Calculated properties

We ran transition-state theory with Eckart tunneling on PBE0-D3(BJ)//ωB97X-D3(BJ) on the gas-phase ligand exchange Pt(CH3)3Cp + AlCl3 → Pt(CH3)3Cl + AlCpCl2 (remark: not checked against measurements; in ωB97M-V at 300 °C it's limited by the products' separation, so only an upper bound; overstated, as the saddle lies below the reactants) and found that its common logarithm of the high-pressure limiting rate coefficient in cm³ molecule⁻¹ s⁻¹ at 100 °C is -20.1, its common logarithm of the high-pressure limiting rate coefficient in cm³ molecule⁻¹ s⁻¹ at 200 °C is -17.6, its common logarithm of the high-pressure limiting rate coefficient in cm³ molecule⁻¹ s⁻¹ at 300 °C is -15.9 and its common logarithm of the high-pressure limiting rate coefficient in cm³ molecule⁻¹ s⁻¹ at 400 °C is -15.0.
When gas-phase ligand exchange between WH(CH₃)₅ and AlH₃ to form WH₂(CH₃)₄ and AlH₂(CH₃) is calculated with ωB97M-V//ωB97X-D3(BJ), the ratio of the Eckart tunneling-corrected to the uncorrected rate constant for the highest TS at 100 °C is 1, the ratio of the Eckart tunneling-corrected to the uncorrected rate constant for the highest TS at 200 °C is 1, the ratio of the Eckart tunneling-corrected to the uncorrected rate constant for the highest TS at 300 °C is 1 and the ratio of the Eckart tunneling-corrected to the uncorrected rate constant for the highest TS at 400 °C is 1.
When the gas-phase dissociative electron attachment e⁻ + Nb(OMe)3 → Nb(OMe)2 + OCH3⁻ is calculated with CCSD(T)//ωB97X-D3(BJ) (remark: not checked against measurements), the Eth (thermochemical, 0 K) is 2.74 eV.
When the homogeneous gas reaction in which RhCl(PF₃) oxidatively adds H₂S to afford RhH(SH)Cl(PF₃) is calculated with r²SCAN-D4//ωB97X-D3(BJ) (remark: the same calculation in ωB97M-V missed its lab check on activation energies), the Δ‡H at 298 K (triplet PES, referenced to separated reactants) is -22.0 kJ/mol.
We ran TASK on r²SCAN geometries on GaAlAs₂ (P-4m2) with a substitutional Si concentration of 3.4×10²⁰/cm³ (3.12% of Ga lattice sites) (ordered-alloy model without spin-orbit coupling, periodic arrangement of neutral dopant atoms, undoped bulk r2SCAN cell dimensions) (remark: the same calculation in HSE06 missed its lab check; the band is ill-defined at some k-points; the sampled k-points may miss some valleys) and found that its Fermi level relative to the valence band maximum is 2.284 eV, its optical effective mass of the conduction electrons is 0.287 mₑ and its unscreened Drude plasma energy is 1.28 eV.
When the gas-phase reaction NbF₅ + PH₃ → Nb(PH₂)F₄ + HF is calculated with CCSD(T)//ωB97X-D3(BJ) (remark: the same calculation in ωB97M-V missed its lab check on activation energies; its basis overbinds saddles with such heavy atoms, so the barrier is probably too low), the activation enthalpy at 298 K relative to the separated reactants on the singlet surface is 118.6 kJ/mol.
When gaseous CoCp(C2Me2) (name: (2-butyne)(cyclopentadienyl)cobalt) is calculated with G0W0@ωB97X-D3(BJ)//ωB97X-D3(BJ) (remark: not checked against measurements; a ground state's spin is unsure), the electron binding energy of occupied level 1, numbered downward from the highest with degenerate levels taken together is 7.3 eV, the electron binding energy of occupied level 2, numbered downward from the highest with degenerate levels taken together is 7.7 eV, the electron binding energy of occupied level 3, numbered downward from the highest with degenerate levels taken together is 7.7 eV, the electron binding energy of occupied level 4, numbered downward from the highest with degenerate levels taken together is 7.9 eV, the electron binding energy of occupied level 5, numbered downward from the highest with degenerate levels taken together is 8.4 eV and the electron binding energy of occupied level 6, numbered downward from the highest with degenerate levels taken together is 8.6 eV.
When the etch step (*O)2SiF2 + CF4(g) → (*O)SiF3 + *OCF3 (CF4 breaking the Si-O back bond; once the site has reacted with 1 HF) on amorphous SiO2 with 4.1 F per nm² (at the Si that starts bonded to F at 1.56, F at 1.57, O at 1.60 and O at 1.60 Å, whose 1.60 Å bond breaks, 1.45 nm² cell) is calculated with rev-vdW-DF2//r²SCAN+rVV10 (remark: not checked against measurements; one patch of a glass that a learned potential made; one site of one small amorphous model; the surface is metastable, as it has a lower form), the E_ads = E(surface + reactant) − E(surface) − E(reactant) is -0.22 eV, the reaction energy from separated reactants to product is -0.23 eV and the reaction energy from separated reactants to product at the most favorable site found is -0.41 eV.
We ran DFT (r2SCAN) on a Si dangling bond (backed by two Si and one O) with added SH near the interface of Al2O3 on Si(001) (0.6 Å into the Si from interface 2, the lower (001) face of Si against Al2O3) (remark: one site in one model; shallow levels aren't counted; a lower structure may be missing; the passivant also bonds to other atoms) and found that its thermodynamically stable charge state across the entire band gap of Si is 0.00 e.
When a surface Hf atom (bonded to 3 O and 3 F, and to Br of the adsorbate; 2.7 Å below the adsorbate-free surface's top heavy atom) beside intact adsorbed HBr on amorphous HfO₂ with a surface fluorine density of 6.7 nm⁻² (0.84 nm⁻² coverage) is calculated with PBEsol ΔSCF on r²SCAN+rVV10 geometries (remark: its lab check passed, but had no case like this; one small patch, and a learned potential made the glass; the surface is metastable, as it has a lower form; its calibration, in a metal, may not carry over; at best metastable, as a reacted form is lower; a bond of the surface opens; less sure for a transition metal in a compound), the BE(Hf 4f7/2) relative to E_vac of the surface prior to adsorption (single-line experimental calibration) is 22.19 eV.
We ran DFT (r2SCAN) on a free-standing 1.91 nm thick (110) film of OsAl (Pm3̄m) (9-monolayer film, J ∥ [11̄0], 300 K) (remark: not checked against measurements) and found that its Sharvin conductance per unit width is 23.7 G₀/nm, its conductance per unit cross-section in the ballistic limit is 0.963 ×10¹⁵ S/m², its conductance per unit cross section relative to bulk in the ballistic limit is 0.709 and its fraction of bulk conductivity at the same constant scattering time is 0.533.
When an O atom (bonded to 1 In and 3 Zn; 3.45 Å from the defect) at an O vacancy with one H 3.9 Å away (charge -1; as H on metal; the missing O was bonded to 1 In and 3 Zn; the metals nearest to the vacant site are Zn at 1.5 Å, Zn at 1.7 Å, Zn at 1.8 Å, Zn at 2.6 Å and Zn at 2.9 Å) in amorphous In-Zn oxide (In:Zn = 1:3) is calculated with HSE06 on r²SCAN geometries (remark: such values missed their lab check; a learned potential made the glass; metals trap two of the electrons, and in HSE06 such forms are almost never as stable as charge +1), the ¹⁷O quadrupolar coupling constant C_Q is -3.73 MHz.
When the gas-phase dissociative ionization e⁻ + Cr(CO)4(PH3) → Cr(CO)3(PH3)⁺ + CO + 2 e⁻ is calculated with PBE0-D3(BJ)//ωB97X-D3(BJ) (remark: not checked against measurements; a ground state's spin is unsure), the Eth (thermochemical, 0 K) is 8.01 eV.
When an H atom (neighbours Ga at 1.65 Å (which has 4 O), Ga at 1.95 Å (3 O); nearest O at 2.55 and 2.58 Å) at an O vacancy holding one H (charge 0; as H on metal; the missing O was bonded to 3 Ga; nearest metals Ga at 1.8 Å, Ga at 1.9 Å, Ga at 2.5 Å, Ga at 3.0 Å and Zn at 3.0 Å) in amorphous Ga-Zn mixed oxide with a molar Ga-to-Zn ratio of 5:1 is calculated with HSE06 on r²SCAN geometries (remark: a learned potential made the glass; this form is never the stable one in HSE06), the integrated s spin density within the atom's PAW sphere is 0.015 electrons.
We ran PBEsol on r²SCAN geometries on vacancy-mediated Os diffusion in Ru₂Al₃ (I4/mmm) (Ru sublattice, paired with V_Ru, rich limits at the elemental references or the onset of spontaneous vacancy formation, other compounds not considered) (remark: the same calculation in r2SCAN missed its lab check; an upper bound; diffusion in real samples may be far faster) and found that its activation energy of diffusion with equilibrium vacancies, Ru-rich is 5.48 eV and its activation energy of diffusion with equilibrium vacancies, Al-rich is 3.80 eV.
When the aqueous cleavage of the Ge-N bond of GeF3-NH2 (a cluster model of the oxidised surface of a nitride of Ge) by HF with H3O⁺ (3 further explicit waters, etchant at 1 mol/L, its parts already together, an alternative to the lowest path found, associative path) is calculated with ωB97M-V/C-PCM//B3LYP-D4 (remark: this method missed its lab check; rough, as a constrained structure stands in for a saddle), the Gibbs free energy barrier at 25 °C (largest rise from the reactants or any preceding minimum) is 108.3 kJ/mol.
We ran HSE06 on r²SCAN geometries on the O atom (of those within 4 Å) whose 1s level changes most at an O vacancy holding one H (charge +1) in amorphous multicomponent oxide with In, Ga and Zn cations in a mole ratio of 3:1:1 (remark: such values missed their lab check; a learned potential made the glass; some sites include a lasting rearrangement of the glass) and found that its mean magnitude of the ¹⁷O quadrupolar coupling constant C_Q over the 4 sites coordinated by 3 In and 1 Ga is 2.23 MHz.
When the reaction Sn-O + H2O → Sn-OH + H-O of one molecule with one Sn-O bond in amorphous-phase ZnSnO₃ (2-bond average, typical sites) is calculated with r²SCAN on r²SCAN+rVV10 geometries (remark: the same calculation in r2SCAN+rVV10 missed its lab check on reaction energies; a learned potential made the glass; the search is unsure in glasses with a metal; many such bonds gave no path; at some sites the attacked bond doesn't fully break), the energy of reaction from the separated gas molecule and glass, negative when energetically favored is 1.15 eV.
When subsurface N interstitial in Mo(100) (5.0 N/nm² adlayer (4 per cell), weakest-bound atom placed in its most stable position 2.15 to 4.3 Å beneath the surface, all others adsorbed) is calculated with rev-vdW-DF2, the Δz of N from the topmost clean-surface atoms (positive outward) is -2.79 angstrom, the distance between N and the closest Mo atom is 1.98 angstrom, the r(N···N) to the closest other N in the layer is 5.60 angstrom and the partial charge on N from Bader analysis is -1.43 e.
When a substitutional Y impurity at the Ta site in tantalum(III) nitride (P6̄2m) (lowest-energy inequivalent site, rich limits bounded by the elemental phases or spontaneous vacancy formation, competing compounds not considered) is calculated with PBEsol on r²SCAN geometries (remark: not checked against measurements; may not be converged with the cell's size), the dissolution energy of Y from bulk Y (Ta-rich) is -0.49 eV and the dissolution energy of Y from bulk Y (N-rich) is -3.18 eV.
We ran RPBE on r²SCAN geometries on Ta on Ru's site in amorphous Ru50Ti50 (mean over sites) (remark: not checked against measurements; a learned potential made the glass; sites were chosen for an easy hop of the host's atom) and found that its impurity–vacancy binding energy with a neighboring V_Ru (positive values mean attraction) is -0.24 eV.
We ran DFT (PBEsol) on randomly placed Si atoms on La sites in lanthanum disilicide (I4₁/amd) (c = 6.2/100 per lattice site, or 19% relative to La sites only) (remark: many defects may have changed form on relaxing; not fully relaxed) and found that its Fermi-level DOS per atom is 0.50 states/(eV atom).
We ran HSE06 on r²SCAN geometries on Te on Si's site at the 90° Shockley partial in elemental silicon (Fd3̄m) (Burgers vector 1/6⟨112⟩, line along ⟨110⟩, glide plane (111), core structure: glide set, with the single-period reconstruction, one defect per 15.4 Å of line) (remark: the same calculation in r2SCAN missed its lab check; the clean core has a lower form, which was corrected for) and found that its defect–dislocation interaction energy at EF = Eg/2 above the VBM, attraction counted as positive, charge 0 at the core and +2 in bulk is 0.99 eV, its Eb to the dislocation (q = +1, Eb > 0 attractive) is 1.08 eV and its Eb to the dislocation (q = 0, Eb > 0 attractive) is 1.63 eV.
When an Al atom (bonded to 5 O at 1.74 to 2.06 Å; 3.5 Å from the defect's centre; 2.1 Å into the amorphous Al2O3 from the interface) at an O vacancy with added S (charge +4; 1.3 Å into the amorphous In3GaZn2O8 from the interface) in a stack of amorphous Al2O3 on amorphous In3GaZn2O8 is calculated with PBEsol ΔSCF on HSE06 geometries (remark: atoms' shifts narrowly missed their lab check; one small model of the interface; includes a wider rearrangement of the stack; atoms move off their sites; the passivant doesn't stay bonded at the defect; the frozen core made Al's shifts 12% off in test molecules), the Al 2p CLS vs. the same atom with the defect absent is 1.14 eV, the ΔEB^initial(Al 2p) vs. the same atom without the defect is 1.14 eV and the final-state contribution to the Al 2p core-level shift relative to the same atom without the defect is 0.00 eV.
We ran r²SCAN+rVV10//rev-vdW-DF2 on the reaction Si3H8* → SiH3SiH2* + SiH3* on Ni-terminated δ-Ni2Si(100) (axes b < a < c) precovered with 2.9 PF3 per nm² (1.05 nm² surface supercell) (remark: the same calculation in rev-vdW-DF2 missed its lab check on clean surfaces' barriers; the layer rearranges into a higher form than its reference, and a lower one may exist; the barrier may be too low, as DFT didn't follow the whole path) and found that its activation energy of the reverse reaction from the separately adsorbed products is 1.75 eV and its ETS relative to the gas-phase reactant is -3.03 eV.
We ran hybrid DFT (HSE06) on a substitutional S impurity at the N site next to a substitutional Ti impurity at the Al site in wurtzite aluminium nitride (charge 0, spin 1, about C3v symmetry, nucleus: Al with 3 N at 1.85 to 1.87 Å and 1 S at 2.20 Å, 3.76 Å from the atom with the most spin, mean of 3 alike) and found that its ²⁷Al CQ is 9.63 MHz, its nuclear quadrupole coupling asymmetry η is 0.34, its net unpaired spin inside the atomic Voronoi polyhedron is 0.014 electrons, its PAW-sphere s spin population of the atom is 0.002 electrons, its local p-channel spin population (PAW-sphere projection) is 0.005 electrons and its d-orbital spin population in the atom's PAW sphere is 0.001 electrons.
When diffusion of the interstitial C along the coincidence interface of RhAl(110) with O-terminated α-quartz SiO2(0001) (domain-matched at 10:6 surface unit cells, 0° twist, SiO₂ carrying strains of 0.9% and -1.1%) is calculated with RPBE (remark: the same calculation in r2SCAN missed its lab check; an idealized interface; metastable, as the host can rebuild around the defect), the segregation energy referenced to the identical defect in bulk RhAl (negative values favor segregation) is -3.60 eV.
When polar orthorhombic (Pca21) HfO2 with N on 3.12% of the anion sites and compensating vacancies on 1.56% of the O sites ((001) film at 0% biaxial strain, Hf32O61N2 cell, uniform polarization reversal with the polar and spacer layers swapping roles) is calculated with DFT (r2SCAN) (remark: not checked against measurements), the barrier height for polarization switching is 75.9 meV per formula unit, the energy of the switched state relative to the initial state, with the dopant sites unchanged is 31.7 meV per formula unit and the ferroelectric polarization Ps along c, half of the total reversal 2P_s is 50.1 μC/cm2.
We ran ωB97M-V/SMD//B3LYP-D4 on Si–Si scission by aqueous NH₄⁺/HF₂⁻ in Si(SiH₃)₂F-SiH₃ (Si cluster model) (3 more waters included explicitly, 1 mol dm⁻³ etchant with its components already associated, proceeds associatively) (remark: this method missed its lab check; no saddle was found, so a constrained structure stands in for it) and found that its Gibbs free energy of the first transition state (Si-F bond formation and H transfer) relative to the separated reactants at 25 °C is 50.4 kJ/mol.
When the aqueous cleavage of the Ge-Ge bond of GeH(GeH3)2-GeH3 (a cluster model of germanium) by NH2O⁻ (3 further explicit waters, etchant at 1 mol/L, direct path with no adduct) is calculated with ωB97M-V/SMD//B3LYP-D4 (remark: this method missed its lab check; the change with temperature is unreliable; ωB97M-V's barriers for Ge and SiGe are far above those from measured etch rates), the Gibbs free energy barrier at 80 °C (largest rise from the reactants or any preceding minimum) is 135.1 kJ/mol and the decadic logarithm of the Eyring–Polanyi rate per bond in s⁻¹ at 80 °C with etchant at 1 mol dm⁻³ is -7.1.
We ran DFT (PBEsol) on Ag substituting for Al at the Σ5 (310)[001] symmetric tilt grain boundary in CsCl-type RhAl (one solute atom per 0.84 nm²) (remark: not checked against measurements) and found that its Δ(2γ_int) per solute atom in the Rice-Wang model, solute in the as-cleaved position (negative = embrittling) is 0.11 eV.
We ran LDA on rescaled PBEsol geometries on the (775) surface of Ni (Fm-3m) (unreconstructed, vicinal to (111)) (remark: not checked against measurements) and found that its γ_surf is 2.69 J/m². Experiment gives Ni (Fm-3m) a mean surface energy of 1.73 J/m².